PBEsol predicts that CuPt₄ [I4/m] (+1.6% equibiaxial strain in (001), other strain components zero) has a mean density of states in a window of roughly ±0.2 eV centred on E_F of 1.301 states/eV per atom, an energy relative to the unstrained structure of 12.15 meV/atom and an average in-plane stress (tensile positive) of 7.979 GPa. r2SCAN+SOC predicts that Ta2Rh2In [I4/mmm] has a mean density of states in a window of roughly ±0.2 eV centred on E_F of 0.688 states/eV per atom. LDA predicts that Zr₂Pd₃Si [R3̄m] has a mean density of states in a window of roughly ±0.2 eV centred on E_F of 1.414 states/eV per atom. AM05 gives Mn₅Si [Cmmm] (pressure: 8 GPa) a mean density of states in a window of roughly ±0.2 eV centred on E_F of 1.220 states/eV per atom, a spin polarisation near the Fermi level of 41.90 % and a maximum local spin moment of 2.049 μB.